DFT results

At the r2SCAN+rVV10 level, the band of the torsion of OH bonded to Hf (the lower in wavenumber of 2 such; one mode per cell) at the reacting site after the step O-H* + HfI4 → O-HfI3* + HI on (-111) facet of monoclinic HfO2 hydroxylated to 2.3 terminal and 2.3 bridging OH sites per nm² (1.3 nm² cell) (remark: such values missed their lab check in r2SCAN+rVV10; the product may have lower forms; less sure, as it couples to atoms that were held) shows a harmonic vibrational frequency of 479 cm-1 and a harmonic wavenumber after deuteration (H → D) of 355 cm-1.
According to ωB97X-D3(BJ), gaseous SiHCl2⁺ (singlet, cation of: dichlorosilyl radical) has a harmonic frequency ω_1 (of 6 modes, lowest first) of 207 cm-1, a harmonic frequency ω_2 (of 6 modes, lowest first) of 538 cm-1, a harmonic frequency ω_3 (of 6 modes, lowest first) of 603 cm-1, a harmonic frequency ω_4 (of 6 modes, lowest first) of 744 cm-1, a harmonic frequency ω_5 (of 6 modes, lowest first) of 830 cm-1 and a harmonic frequency ω_6 (of 6 modes, lowest first) of 2371 cm-1.
At the rev-vdW-DF2 level, atomic F on the Si-terminated C54-TiSi2(111) surface (axes a < b < c, the most weakly bound atom of an adsorbed layer of 10.3 F atoms/nm² (7 per cell), with the others left on the surface, most stable site) (remark: the clean surface is partly reconstructed; the layer reconstructs the surface, and other reconstructions may be lower) shows a smallest of the three fluorine vibration frequencies in the rigid-lattice approximation of 194 cm-1, a F vibrational frequency (second highest of three modes, frozen lattice) of 325 cm-1 and a highest of the three F normal-mode frequencies in a rigid host of 477 cm-1.
At the transition-state theory on ωB97M-V//r2SCAN+rVV10 with a CCSD(T) cluster correction level, the reaction SiH3CH3(g) → SiH2CH3* + H* (dissociative adsorption; SiH2CH3 goes to the Ge atom and H to the Si atom) at the two atoms of one dimer (bare Si and bare Ge) on otherwise H-covered Si(001)-2×1 (2.36 nm² cell) (remark: r2SCAN+rVV10 missed its lab check on barriers) shows a lg(k/s⁻¹), adsorbed state → TS, at 800 °C of 10.0 and a lg(k/s⁻¹), adsorbed state → TS, at 1000 °C of 10.3.
According to transition-state theory on r2SCAN-D4//PBE0-D3(BJ), the gas-phase reaction GeMe3(NEtMe) → GeHMe3 + MeN=CHMe (remark: not checked against measurements) has a lg(k∞/s⁻¹) at T = 200 °C of -19.2, a lg(k∞/s⁻¹) at T = 300 °C of -13.5 and a lg(k∞/s⁻¹) at T = 400 °C of -9.4.
At the transition-state theory on r2SCAN on r2SCAN+rVV10 geometries level, one HCl molecule in Si28B6P4O75 model of BPSG with three B and two P for every 14 Si (remark: not checked against measurements; the glass is a bond-switching model; may hold only below about 10^4 Pa; for the intact gas, which may also react with the glass; uncertain by an order of magnitude or more; a real film may be far more permeable; in some cells the gas reacts beyond the saddle, or the top is approximate, as no saddle converged) shows a common logarithm of the infinite-dilution permeability in mol m⁻¹ s⁻¹ Pa⁻¹ at T = 25 °C (median of 5 supercells) of -37.2.
At the LAK level, hexagonal SnAgLu (space group P-62m, #189) (r2SCAN structure) shows a ρλ along the a axis at constant λ of 97.6 ×10⁻¹⁶ Ω m², a ρ₀λ product along c (constant mean free path approximation) of 45.4 ×10⁻¹⁶ Ω m² and a constant-mean-free-path ρλ (harmonic mean over the three principal axes) of 70.6 ×10⁻¹⁶ Ω m².
At the ωB97M(2)//PBE0-D3(BJ) level, the gas-phase reaction RuCpEt(CO)2 + H2 → RuCpH(CO)2 + C2H6 (remark: not checked against measurements) shows a reaction enthalpy at 298 K of -75.8 kJ mol⁻¹.
At the RPBE//rev-vdW-DF2 level, COOH(a) → CO(a) + OH(a) at the Si-terminated WSi2(112) surface, tetragonal polymorph (remark: not checked against measurements) shows a surface reaction energy ΔE, each adsorbate in its own cell of -0.92 eV.
At the rev-vdW-DF2 level, NH2N(a) → NHN(a) + H(a) on the Ru(10-11) facet (remark: this method missed its lab check) shows a forward barrier Ea,fwd, referenced to the adsorbed reactant of 0.73 eV.
According to LAK on r2SCAN geometries, an O atom (of a hydroxyl; neighbours Zn at 2.05 Å (which has 4 O), In at 2.21 Å (6 O), Zn at 2.30 Å (5 O); H at 0.996 Å; 1.0 Å from the defect) at interstitial H (charge +1; as a hydroxyl; nearest metals Zn at 2.4 Å, In at 2.7 Å, In at 2.7 Å, Zn at 2.8 Å and In at 2.9 Å) in amorphous In-Zn-O with In:Zn = 2:1 (remark: such values missed their lab check; a learned potential made the glass; includes a lasting rearrangement of the glass) has a ¹⁷O NMR quadrupolar coupling parameter C_Q of -4.64 MHz and an asymmetry parameter η of the electric field gradient tensor of 0.44.
At the r2SCAN ΔSCF on r2SCAN+rVV10 geometries level, a C atom (bonded to 3 H and Si; one of 3 alike) of intact adsorbed SiHMe3 on NiSi(010) (clean surface, Pnma indexing, b = shortest axis) (coverage 0.89 per nm²) (remark: its lab check passed, but had no case like this; the thin slab distorts; the surface is metastable, as it has a lower form; the hole is probably overscreened in this small cell) shows a BE(C 1s) relative to the Fermi edge with single-line experimental calibration of 284.48 eV.
According to r2SCAN, a Ga atom (bonded to 4 O; 3.54 Å from the defect) at an O vacancy (charge +2; the missing O was bonded to 2 In and 1 Ga; nearest metals Ga at 2.5 Å, In at 2.5 Å, In at 2.6 Å, Ga at 2.7 Å and In at 3.4 Å) in amorphous In-Ga-O with In:Ga = 1:1 (remark: not checked against measurements; a learned potential made the glass; without the cell's charged background, about 0.2 eV higher per unit of positive charge; with the core hole its sign may differ) has a Ga 1s binding energy shift in the initial-state approximation, relative to the Ga mean in the pristine film of 0.68 eV and a ΔEB(Ga 1s, initial state) with respect to the same site in the defect-free cell of 0.13 eV.
According to r2SCAN ΔSCF on r2SCAN+rVV10 geometries, a B atom (in BH2; bonded to 2 H, and to 4 W of the surface) of reacted B2H6 (split into BH3 (on W), BH2 (on W) and H (on W)) on clean W(110) (coverage 0.88 per nm²) (remark: not checked against measurements; other products may be lower) has a B 1s binding energy shift with respect to B bound to 4 H and another B in gaseous B2H6 (adsorbate-free surface's work function added) of -3.69 eV, a B 1s XPS shift, initial-state part (ref. B bonded to 4 H and 1 B in B2H6 gas, Φ of adsorbate-free surface added) of 0.50 eV and a screening contribution to the B 1s binding energy shift with respect to B bound to 4 H and B in gaseous B2H6 (adsorbate-free surface work function added) of -4.19 eV.
At the HSE06 on r2SCAN+rVV10 geometries level, Ca/O co-doped Al0.67Sc0.33N (4.17% Ca on metal sites, 4.17% O on anion sites) constrained to the flat-layered hexagonal geometry (stress-free, one quasi-random Al30Sc16Ca2N46O2 cell) (remark: not checked against measurements) shows a relative energy (wurtzite phase = 0) of 87.1 meV per formula unit.
At the r2SCAN level, Pd_i diffusion in wurtzite gallium(III) nitride (space group P6_3mc, #186) (path: the lowest for long-range travel within one plane, charge 0) (remark: not checked against measurements) shows an activation energy for migration under hydrostatic strain, volume change +1.5% of 0.695 eV, a diffusion barrier at +2% equibiaxial strain in the (001) plane of 0.820 eV and a minimum hopping barrier among orientations at ε = -1% under uniaxial stress σ ∥ [100] of 0.677 eV.
According to PBEsol (partly with r2SCAN force constants) + T-matrix and Boltzmann transport, a Si_B center in cubic boron arsenide (space group F-43m, #216) (charge +1, no free-carrier scattering) (remark: the same calculation in r2SCAN missed its lab check on dopants that give free carriers) has a κph (T = 300 K, n_def = 1 × 10¹⁷ cm⁻³) of 1240 W/mK, a κph (T = 300 K, n_def = 1 × 10¹⁸ cm⁻³) of 1160 W/mK, a lattice heat conductivity for 1 × 10¹⁹ defects per cubic centimeter at 300 K of 748 W/mK, a lattice contribution to the thermal conductivity at 300 K with 1 × 10²⁰ defects per cm³ of 281 W/mK and a κph (T = 300 K, n_def = 1 × 10²¹ cm⁻³) of 103 W/mK.
At the HSE06-D3(BJ)//r2SCAN+rVV10 level, an inhibitor layer of (dimethylamino)trimethylsilane (bound by SiMe3(NMe2) → SiC3H9* + C2H6N*, opening a bond of the surface) on dried amorphous SiO2, with strained, exposed Si and 1.4 free OH per nm² (1.45 nm² cell) (remark: r2SCAN+rVV10 missed its lab check on layers' densities and losses; one more molecule would fit; one patch of a glass that a learned potential made; the slab has a lower form) shows a saturation uptake per unit area, until sites run out or further molecules gain over 1.0 eV less than the first of 0.7 molecules per nm².
At the PBE0-D3(BJ) level, the gas-phase reaction [BH2Me]2 → 2 BH2Me (remark: not checked against measurements) shows a ΔH_298K of dissociation of 154.1 kJ mol⁻¹ and a reaction entropy at a temperature of 298 K and a pressure of 1 bar of 185 J/(mol K).
At the r2SCAN level, Mg-doped tetragonal (P42/nmc) Hf0.5Zr0.5O2 with Mg on 6.25% of cation sites and compensating vacancies on 3.12% of O sites (stress-free, one quasi-random Hf15Zr15Mg2O62 cell) (remark: not checked against measurements) shows a shortest lattice parameter of the pseudocubic cell of 5.089 Å, an intermediate pseudocubic lattice parameter of 5.089 Å and a largest pseudocubic lattice parameter of 5.169 Å.
At the RPBE level, the Σ11 (113)[1-10] symmetric tilt grain boundary in CsCl-type NiAl (remark: not checked against measurements) shows an interfacial energy of the grain boundary of 0.952 J/m².
According to r2SCAN, Au3Cd (space group Pm-3m) (remark: not checked against measurements) has a SF, summed over both spins of 34.7 Å⁻², an average Fermi velocity of 13.7 ×10⁵ m/s and an electronic density of states at the Fermi energy, N(EF) of 0.284 states/(eV atom).
At the LDA level, Ti-doped antipolar orthorhombic Pbca HfO2 with 3.12% of the cation sites occupied by Ti (stress-free, one quasi-random Hf31TiO64 cell) (remark: not checked against measurements) shows an energy relative to the polar orthorhombic Pca2_1 phase of -18.1 meV per formula unit.
At the PBEsol level, a rutile-type TiO2–GeO2 superlattice with (100) interfaces (2 and 2 cation planes in turn, stress-free, space group Pmn21, the ideal rutile cell's axes) (remark: the same calculation in PBEsol on the r2SCAN+rVV10 structure missed its lab check) shows an a-axis high-frequency permittivity ε∞ of 5.49, a high-frequency dielectric constant along b of 5.54 and a c-axis electronic dielectric constant of 6.81.
According to scalar-relativistic ωB97M-V, an isolated neutral Mg–Mg atom pair (lowest electronic state found, classical scattering by the repulsive part of the potential, by centre-of-mass energy) (remark: not checked against measurements) has a transport cross section at 100 eV of 2.41 Å², a transport cross section at 300 eV of 1.33 Å², a transport cross section at 1000 eV of 0.534 Å² and a transport cross section at 3000 eV of 0.212 Å².
According to HSE06 on r2SCAN geometries, cubic SiC (3C, F-43m) with 3.12% of the carbon atoms replaced by phosphorus (1.5×10²¹ cm⁻³) (periodic array of neutral dopants, at the undoped r2SCAN lattice, no spin-orbit coupling) (remark: not checked against measurements) has a cell volume times rms matrix element of the dopant potential between conduction states separated by 1.44 Å⁻¹ and lying 0.00 eV from the band edge of 77 eV Å³.
According to transition-state theory on r2SCAN+rVV10 (no better than guessing on published processes), the initial uptake of tricarbonyl(trimethylenemethane)ruthenium after the inhibitor aniline (100 Pa; a full layer wherever it stays) on bare tungsten(110) versus amorphous SiO2, OH coverage 4.1 nm⁻² (precursor at 10 Pa) (remark: this method missed its lab check on sticking probabilities; first steps on ideal surfaces, not a film's selectivity; one patch of a glass that a learned potential made; the limits are for a further step that takes 1 s or no time; the reference surface relaxed to a lower form; the slab has a lower form; this approach missed its lab check on selectivity; uptake on W(110) may be too high) has a lower limit of log_10[R_uptake(W(110))/R_uptake(SiO2)] at 250 °C of 7.3, a lower limit of log_10[R_uptake(W(110))/R_uptake(SiO2)] at 350 °C of 7.0, an upper limit of log10(R_W(110)/R_SiO2) for uptake at 250 °C of 8.8 and an upper limit of log10(R_W(110)/R_SiO2) for uptake at 350 °C of 10.3.
At the rev-vdW-DF2 level, Mo(CH3)Br3 adsorbed on the Mo(110) surface (remark: some starts fell apart, so it may be short-lived) shows a q_Bader(ads) of -1.45 e, a ΔΦ upon adsorption (1 adsorbate per 1.12 nm²) of -0.62 eV and a wavenumber of the stiffest harmonic adsorbate mode of 2980 cm-1.
At the harmonic transition-state theory on optB88-vdW//rev-vdW-DF2 level, the reaction CHCHCCH* → CHCHCC* + H* on Co/Si-terminated CoSi2(110) (remark: the same calculation in rev-vdW-DF2 missed its lab check on barriers) shows a 200 °C forward rate constant, log10(k/s⁻¹) of -3.9, a 300 °C forward rate constant, log10(k/s⁻¹) of -0.8, a 400 °C forward rate constant, log10(k/s⁻¹) of 1.4 and a 300 °C reverse rate constant per site at unit coverages, log10(k/s⁻¹) of 7.0.
At the RPBE//rev-vdW-DF2 level, the reaction Zr(cyclo[CCHCHCHCH])* → Zr* + cyclo[CCHCHCHCH]* on Si-terminated ZrSi2(021) (axes c < a < b) shows a forward barrier Ea,fwd, referenced to the adsorbed reactant of 2.18 eV.
At the r2SCAN level, the (100) face of cubic titanium mononitride (TiN) (space group Fm-3m, #225) (16.9 Å slab, relaxed in the 1×1 cell, cut between atomic planes 2.12 Å apart, with Ti and N outermost on both sides, for the Ti atom 0.17 Å below the outermost atom) shows an out-of-plane displacement Δz from the bulk site (positive outward) of -0.12 Å, a lateral atomic relaxation from the bulk-truncated position of 0.00 Å, a Bader effective charge Q of 1.84 e and a nearest Ti–N separation of 1.986 Å.
At the HSE06 on r2SCAN geometries level, a Ga atom (bonded to 4 O; 3.10 Å from the defect) at interstitial H (charge -1; as a hydroxyl; nearest metals Zn at 2.5 Å, In at 2.6 Å, Ga at 2.6 Å, Zn at 2.6 Å and Zn at 2.7 Å) in non-crystalline In–Ga–Zn oxide with [In]:[Ga]:[Zn] = 2:1:2 (remark: such values missed their lab check; a learned potential made the glass; it may ionize in a larger cell; metals trap two of the electrons, and in HSE06 such forms are almost never as stable as charge +1; the sign means little, as η is near 1) shows a C_Q(⁷¹Ga) of -14.2 MHz.